| compound | symmetry | case | theory | result |
|---|---|---|---|---|
| Ti3Sn | Pmmn | - | r2SCAN | maximum first-shell bond length around tin 3.065 Å |
| Au₃AgSn₃ | Cm, no. 8 | +0.5% biaxial strain in the (100) plane | r2SCAN | maximum first-shell bond length around tin 3.238 Å; lattice strain perpendicular to the (100) planes -0.660 % |